Simulation summary

[DFT-PBEsol] BaCaIr2O8 [C2] (remark: doubtful: the cell and its end members may not have kept one structure): enthalpy of mixing ΔH_mix from the C2/c end members BaIrO4 and CaIrO4 = 11.05 meV/atom